Calculated properties

formula  symmetry  theory  300 K lattice-scattering resistivity in the basal plane [micro-ohm cm]  c-axis electron-phonon resistivity at 300 K [micro-ohm cm]  electron-phonon interaction constant lambda  conduction-electron mean free path at 300 K [nm]
HfTaNb4N6  #187  r2SCAN  30.16  52.96  0.248  9.197